First-principles data

At the r2SCAN+rVV10 level, HgSnSeTe in P3m1, no. 156 shows a crystal density of 6.722 g cm⁻³, a ⟨d_NN⟩ of 2.781 angstrom, a unit-cell parameter a of 4.290 angstrom, a c-axis lattice parameter of 16.30 angstrom and a ⟨d⟩ from the Hg site to its 4 NNs of 2.728 angstrom.

According to PET-OMat-S (machine-learned potential), intermetallic NbMo2Pt2Ga6 in Cm, no. 8 has a bulk elastic modulus of 133 GPa.

According to PBEsol+DMFT, intermetallic Rh5Ag3 in Pmm2, no. 25 (same cell size and shape as Co5Ag3) has a computed bandgap energy of 0.00 eV.

At the rev-vdW-DF2 level, VSn4S8Se2 in P3m1, no. 156 shows an electronic density of states near the Fermi level (within about 0.4 eV) of 0.228 states/eV per atom, a near-E_F spin polarization of 66.44 % and a largest local spin magnetic moment μ_spin of 1.230 Bohr magnetons.

At the r2SCAN meta-GGA level, the yttrium scandium thallium selenide YScTl2Se4 in P2/m, no. 10 shows an E_f of -1.54 eV atom⁻¹.

According to DFT-LDA, La2TiZnAs2O2 in P-4m2, no. 115 (uniaxial strain ∥ [100]: -0.75%) has an electronic density of states near the Fermi level (within about 0.2 eV) of 0.539 states/eV per atom.

At the PBEsol+DMFT level, intermetallic ScTiCu4Ga2 in P4/mmm, no. 123 shows a computed bandgap energy of 0.00 eV.

At the HSE06+D3 level, the zirconium tin platinum sulfide ZrSnPtS6 in P3m1, no. 156 (+1% biaxial strain parallel to (0001), zero out-of-plane strain) shows a conduction-band effective mass of 0.62 mₑ.

According to SevenNet-0 (machine-learned potential), the magnesium tantalum selenide Mg2TaSe3 in P-3m1, no. 164 has a stiffness matrix element C44 of 41.46 GPa, a polycrystalline Poisson's ratio ν (Hill average) of 0.361, a longitudinal sound velocity v_l (polycrystalline) of 4.679 km/s, a transverse sound velocity v_t of the polycrystalline aggregate of 2.183 km/s and an elastic-constant Debye temperature T_D of 273.6 K.

According to PET-OMat-S (machine-learned potential), Ta7Fe in I4/mmm has a stiffness matrix element C44 of 45.18 GPa, a polycrystalline Poisson's ratio ν (Hill average) of 0.386, a longitudinal sound velocity v_l (polycrystalline) of 4.023 km/s, a transverse sound velocity v_t of the polycrystalline aggregate of 1.736 km/s and an elastic-constant Debye temperature T_D of 225.9 K.

At the HSE06 hybrid DFT level, MnPd8 in I4/mmm (spins ferromagnetic) shows a computed bandgap energy of 0.00 eV.

At the DFT (PBEsol) level, intermetallic FeSn2 in Fddd, no. 70 (spin polarisation off) shows an electronic density of states near the Fermi level (within about 0.4 eV) of 1.030 states/eV per atom and a relative energy vs. the run started from ferromagnetic order of 72.90 meV per Fe atom.

At the HSE06 hybrid DFT level, Ga3Al5N7As in P3m1, no. 156 shows an electronic density of states near the Fermi level (within about 0.4 eV) of 0.055 states/eV per atom.

At the PET-OMat-S (machine-learned potential) level, Mn4SSe3 in Amm2, no. 38 (remark: not the ground state) shows a mean atomic volume of 25.2 A^3/atom.

According to SevenNet-l3i5 (machine-learned potential), AuScTe2 in I-42d has a G_H of 5.88 GPa, a VRH-averaged elastic modulus E of 16.99 GPa, a stiffness matrix element C11 of 56.31 GPa, a stiffness matrix element C12 of 48.10 GPa, a stiffness matrix element C13 of 47.49 GPa and a stiffness matrix element C33 of 55.07 GPa.

At the BEEF-vdW level, the rubidium sodium manganese hydride Rb2NaMnH6 in P-3m1, no. 164 shows a stiffness matrix element C44 of 3.13 GPa, a largest local spin magnetic moment μ_spin of 2.059 Bohr magnetons, a polycrystalline Poisson's ratio ν (Hill average) of 0.262, a longitudinal sound velocity v_l (polycrystalline) of 3.092 km/s, a transverse sound velocity v_t of the polycrystalline aggregate of 1.756 km/s and an elastic-constant Debye temperature T_D of 221.2 K.

At the r2SCAN meta-GGA level, MnFe8Pt2Ni in Pmm2 shows an electronic density of states near the Fermi level (within about 0.4 eV) of 0.726 states/eV per atom, a near-E_F spin polarization of -56.67 % and a largest local spin magnetic moment μ_spin of 3.342 Bohr magnetons.

According to PET-OMAD-S+D3(BJ) (machine-learned potential), HfSeS4 in P2/m, no. 10 has an E_f of -0.79 eV atom⁻¹.

According to HSE12s, Pt5Cu7 in Cmmm (on the lattice of Ni5Cu7) has an electronic density of states near the Fermi level (within about 0.4 eV) of 0.407 states/eV per atom.

At the PET-OMat-S (machine-learned potential) level, Pt4GeTe5 in R-3m, no. 166 shows a mean atomic volume of 22.5 A^3/atom.

At the BEEF-vdW level, intermetallic Mn2Pt3Zn in P-3m1, no. 164 (same cell size and shape as Mn2Co3Zn) shows a computed bandgap energy of 0.00 eV.

According to DD-RSH-CAM, C6HBr2N3O6 in C2 (at 4.5 GPa) has a computed E_g^dir of 4.253 eV.

According to HSE06+D3, GeBr3 in R-3 (on the lattice of SiBr3) has a computed bandgap energy of 3.87 eV.

According to r2SCAN meta-GGA, CdMg7S6Se2 in P3m1, no. 156 has a crystal density of 2.759 g cm⁻³, a ⟨d_NN⟩ of 2.466 angstrom, a unit-cell parameter a of 4.068 angstrom, a c-axis lattice parameter of 26.57 angstrom and a ⟨d⟩ from the Cd site to its 4 NNs of 2.533 angstrom.